DFT results

With MACE-MPA-0 (machine-learned potential), we obtain for Ag9In2Ga (P2/m, monoclinic) (remark: doubtful) a volume of 18.6 Å³/atom.